r2SCAN+U shifted to the HSE06 gap gives SmCrTeO6 (P-31c, #163) (remark: 4f levels left out) an onset of direct absorption at 10 per μm of 6.24 eV.
r2SCAN shifted to the HSE06 gap with spin–orbit coupling predicts that NaInTe (Cmcm, #63) has an onset of direct absorption at 10 per μm of 1.05 eV and a direct absorption at 589 nm of 11 per μm.
r2SCAN+rVV10 shifted to the HSE06 gap gives C18H14O3 (P-1, #2) an onset of direct absorption at 10 per μm of 2.45 eV and a direct absorption at 589 nm of 6.8 per μm.
r2SCAN shifted to the HSE06 gap with spin–orbit coupling predicts that BaBiTe2F (P4/nmm, #129) has an onset of direct absorption at 10 per μm of 0.82 eV.
r2SCAN shifted to the HSE06 gap predicts that Na2Ag(CO3)2 (P2_1/c, #14) has an onset of direct absorption at 10 per μm of 2.26 eV.
r2SCAN+U shifted to the HSE06 gap gives SrMn3O(PO4)3 (P2_1/m, #11) an onset of direct absorption at 10 per μm of 3.45 eV.
r2SCAN+U shifted to the HSE06 gap predicts that Mg2Fe7O12 (C2/c) has an onset of direct absorption at 10 per μm of 3.16 eV and a direct absorption at 589 nm of 2.7 per μm.
r2SCAN shifted to the HSE06 gap gives RbZnPuF6 (Imma, #74) an onset of direct absorption at 10 per μm of 6.78 eV.
r2SCAN+rVV10 shifted to the HSE06 gap predicts that vanadium monotelluride (P4/nmm, #129) has an onset of direct absorption at 10 per μm of 1.78 eV, a direct absorption at 589 nm of 39 per μm and an efficiency of an ideal solar cell 0.5 μm thick by direct absorption of 16.1 %.
r2SCAN+rVV10 shifted to the HSE06 gap predicts that CsNbS3 (P2_1/m, #11) has an onset of direct absorption at 10 per μm of 2.09 eV and a direct absorption at 589 nm of 11 per μm.
r2SCAN shifted to the HSE06 gap predicts that Cs2Pb3 (C2/c, #15) has an onset of direct absorption at 10 per μm of 0.42 eV.
r2SCAN shifted to the HSE06 gap gives AgMnSnS4 (Imma, #74) an onset of direct absorption at 10 per μm of 1.11 eV.
r2SCAN+rVV10 shifted to the HSE06 gap predicts that C10H10CuN2O4 (P-1, #2) has an onset of direct absorption at 10 per μm of 4.99 eV.
r2SCAN+U shifted to the HSE06 gap gives Cr(Se2O5)(HSeO3) (P21/c) an onset of direct absorption at 10 per μm of 5.18 eV.
r2SCAN+rVV10 shifted to the HSE06 gap predicts that BiH4Cl (P2_1/m, #11) has an onset of direct absorption at 10 per μm of 2.51 eV and a direct absorption at 589 nm of 5.2 per μm.
r2SCAN+rVV10 shifted to the HSE06 gap predicts that K3Y2US6 (C2/m, #12) has an onset of direct absorption at 10 per μm of 1.52 eV.